Calculated properties

r²SCAN on HSE06 geometries gives Ta on Hf's site next to interstitial N in monoclinic HfO2 in P21/c (charge -3, spin 1/2, about C1 symmetry, nucleus: O with 1 Ta at 2.00 Å and 2 Hf at 2.03 Å, 2.0 Å from the atom with the most spin) (remark: in a test radical the isotropic part was over 25% off the all-electron value) an isotropic ¹⁷O HFCC of -4.56 MHz and a uniaxial hyperfine constant b of the oxygen-17 nucleus (A∥ = a + 2b) of -3.49 MHz.